Computed values

Task: estimate the r²SCAN result for Fe6TiGe6 (#191).
Answer: area of the smallest interface cell matching the MgO(001) substrate to within 2% 177 Å² and misfit strain for the best simple lattice match to MgO(001) 16.3 %